Computed values

HSE06 predicts that tetragonal LaMnFeSi₂ (space group I4̄m2) has a calculated band gap of 0.00 eV.

optB88-vdW predicts that PdCo8 (space group I4/mmm) (+2% biaxial strain in the (001) plane) has a net magnetization of 1.50 Bohr magnetons per atom.

HSE06 predicts that VWIrAu (space group Pmmm) (remark: without LO-TO splitting) has a highest phonon wavenumber at q = 0 (without LO–TO splitting) of 238 cm⁻¹.

rVV10 gives monoclinic TiSn₃Te₈ (space group P2/m) a formation energy per atom of -0.22 eV per atom.

RPA@r²SCAN predicts that hexagonal AgCuAl (space group P6̄m2) has a formation energy per atom of -0.04 eV per atom.

PBEsol predicts that Y2PtO2 (space group I4/mmm) has a cell volume per atom of 16.7 Å^3/atom.

PBEsol predicts that monoclinic Be₂Ge₂P₃Sb (space group C2) has a bulk modulus B0 of 80 GPa.

PBEsol gives Sr2AuO2Cl (space group R-3m) (remark: without LO-TO splitting) a highest phonon wavenumber at q = 0 (without LO–TO splitting) of 598 cm⁻¹.

r2SCAN gives trigonal MgAgCl₃ (space group P3̄1m) a calculated band gap of 3.70 eV.

PBEsol gives orthorhombic PbHg₄S₅ (space group Imm2) a cell volume per atom of 26.9 Å^3/atom.

HSE06 predicts that B2NP (space group P3m1) (at 4 GPa) has a cell volume per atom of 8.5 Å^3/atom.

PBEsol+D3 predicts that NaTlS (space group P3m1) has a conduction-band effective mass of 0.38 m_0.